DFT results

| compound | functional | density of states within about 0.2 eV of the Fermi energy [states/eV per atom] | mean carrier speed at the Fermi energy [10⁵ m/s] | spin polarisation in the vicinity of the Fermi level [%] | maximum local spin moment [μB] |
|---|---|---|---|---|---|
| L21 TaCo₂Sn | DFT-PBEsol | 1.115 | 1.675 | -64.52 | 0.702 |